Computed values

CMo2V (space group P63/mmc), at the lattice parameters of Ti2VC by r2SCAN → average nearest-neighbour interatomic distance 2.292 Å, average distance from the Mo site to its 3 nearest neighbors 2.109 Å
Fe2Mn (space group Cmcm), (100) biaxial strain, ε∥ = +2.4%, ε⊥ = 0 by r2SCAN → average nearest-neighbour interatomic distance 2.439 Å, minimum distance from Mn to its nearest neighbors 2.438 Å, maximum first-shell Mn–neighbour separation r_max 2.505 Å
Hg2SeTe (space group R3m), on the lattice of Cd2SeTe by r2SCAN → average nearest-neighbour interatomic distance 2.721 Å, average distance from the Hg site to its 4 nearest neighbors 2.750 Å
Al2GeN4Zn (space group Pm), at the lattice parameters of ZnAl2SnN4 by HSE06 → average nearest-neighbour interatomic distance 1.908 Å, average distance from the Ge site to its 4 nearest neighbors 1.919 Å